LaY3Hf3 [Amm2] was studied in r2SCAN+SOC (remark: doubtful: it includes the strain energy of another functional's geometry), where its energy of mixing from Y4Hf3 and La4Hf3 in the I4/mmm structure equals 5.728 meV/atom.